Simulation summary

We ran r2SCAN+D3(BJ) on ZrSb2O6F2 in P-3m1 (remark: doubtful) and found that its unit-cell parameter c is 5.084 angstrom.
We ran GFN1-xTB (tight binding) on Al4NPAs2 in P-42m and found that its atomic volume is 19 Å3/atom.
When B2NP in P-4m2 is calculated with PET-OMat-S (machine-learned potential), the Voigt–Reuss–Hill shear modulus is 194.6 GPa, the E_VRH is 453.1 GPa, the c11 is 470.8 GPa, the c12 is 65.18 GPa, the c13 is 118.4 GPa and the c33 is 480.4 GPa.
We ran HSE06 on SrNbP2O8 in C2/m and found that its atomic volume is 14 Å3/atom.
When intermetallic PtNiGa in P63/mmc is calculated with TASK (remark: doubtful: the average over energy may be far from the value at the Fermi level itself, and can even change the other way), the electronic density of states near the Fermi level (within about 0.2 eV) is 0.327 states/eV per atom.
When ScAlO3 in R-3 (on the lattice of GaAlO3) is calculated with HSE06, the theoretical E_g^dir is 6.769 eV.
When intermetallic RuIr in P4/nmm (fixed RuNi cell) is calculated with PBEsol, the basal-plane ρλ is 3.439 10⁻¹⁶ Ω m² and the ρλ product along [001] is 4.646 10⁻¹⁶ Ω m².
We ran AM05 on intermetallic ScZrAl in I4mm and found that its ΔE_f is -0.3 eV/atom.
We ran r2SCAN+rVV10 on the magnesium lanthanum nickel arsenide MgLaNi2As2 in P-3m1 and found that its atomic volume is 17 Å3/atom.
We ran r2SCAN on Sc2SbTe in P4/mmm and found that its 300 K lattice-scattering resistivity in the basal plane is 28.34 μΩ cm, its ρ_ph(300 K) along c is 23.69 μΩ cm, its e-ph coupling constant is 0.309 and its electron mean free path (EMFP) at 300 K is 6.833 nm.
When intermetallic Sc2PtGa3 in P3m1 is calculated with r2SCAN+SOC, the electronic density of states near the Fermi level (within about 0.2 eV) is 0.518 states/eV per atom.
We ran revTPSS on ordered Mg0.6Zn0.4O in R-3m (P = 2 GPa) and found that its theoretical E_g is 3.0 eV.